Simulation summary

Calculations on trigonal Ga3AsSb2 in P-3m1, #164 (using the In3AsSb2 cell parameters) with OFR2 yield a density of states within about 0.2 eV of the Fermi level of 0.603 states/eV per atom.
Calculations on tetragonal Hf2Si in I4/mcm, #140 (+2.4% (001) biaxial strain) with PET-OMAD-S (machine-learned potential) yield a lowest optical phonon at the zone centre (negative if imaginary) of 97.46 cm⁻¹.
With r2SCAN, we obtain for orthorhombic PtZn2Cu in Cmmm, #65 a phonon-limited resistivity at 300 K of 8 μΩ cm.
With PBEsol, we obtain for orthorhombic InAl3N4 in Amm2, #38 (+3% (001) biaxial strain) a lowest optical phonon at the zone centre (negative if imaginary) of 137.1 cm⁻¹, a mean lattice thermal conductivity at 300 K of 69.63 W/(m K) and a mean lattice thermal conductivity at 300 K with a single isotope of each element of 70.01 W/(m K).